DFT results

[LAK] hexagonal zirconium antimonide Zr5Sb4 in P63/mcm, hexagonal, r2SCAN structure: average carrier speed at the Fermi level = 3.79 ×10⁵ m/s
[transition-state theory on ωB97M-V//r²SCAN+rVV10] Cl- and NH-capped β-Si3N4(0001) (6.0 and 6.0 sites/nm², respectively), reaction aniline → NHPh* + H* (by N-H scission, opening one of the surface's Si-N bonds), 1.50 nm² cell, gas at 10 Pa (remark: r2SCAN+rVV10 missed its lab check on sticking probabilities; a higher saddle may lie on the way; the product can fall back, so it assumes a further step that takes 1 s; with estimated vibrations): log10 of the net rate per site in s⁻¹ at 150 °C, ignoring competing reactions = -30.2, log10 of the net rate per site in s⁻¹ at 250 °C, ignoring competing reactions = -24.8, log10 of the net rate per site in s⁻¹ at 350 °C, ignoring competing reactions = -22.4, log10 of the net rate per site in s⁻¹ at 450 °C, ignoring competing reactions = -21.3
[HSE06-D3(BJ)//r²SCAN+rVV10] amorphous WO3 with an OH density of 4.1 nm⁻², as a model of native W oxide, reaction MoO2Br2 → MoO2Br* + Br*, 1.46 nm² cell (remark: r2SCAN+rVV10 missed its lab check on barriers; a lower path may exist; a structure isn't fully relaxed; one patch of a glass that a learned potential made; the saddle may be that of another motion): energy barrier with respect to the adsorbed state = 0.28 eV, apparent activation energy relative to the separated reactants = -0.45 eV
[r²SCAN+rVV10//rev-vdW-DF2] reaction cyclo[C(CHCH3)CHCHCHCH]* → cyclo[C(CH)CHCHCHCH]* + CH3* on Ni-terminated δ-Ni2Si(100) (axes b < a < c) (remark: not checked against measurements): reaction energy with each species adsorbed separately = 0.56 eV